DFT results

α-phase Ga2O3 (space group R-3c) with 3.12% of the Ga atoms replaced by Sb (1.3×10²¹ cm⁻³), non-SOC calculation, ordered array of neutral impurities, host at its undoped r2SCAN lattice constants
functional: TASK on r²SCAN geometries
remark: not checked against measurements
calculated mean energy of the Sb s level in the gap (above the valence band edge): 2.90 eV
calculated bottom of the Sb s level in the gap (above the valence band edge): 2.72 eV
calculated top of the Sb s level in the gap (above the valence band edge): 2.95 eV
filling of the Sb s level in the gap: 100 %
share on Sb of the Sb s level in the gap: 35 %